Computed values

TaVMo$_8$Si$_6$ (C2), neutral missing silicon atom (next to 8 Mo, 1 Ta and 1 V), 32-atom cell, from the pure elements
functional: GGA-PBEsol
defect formation energy: 3.50 eV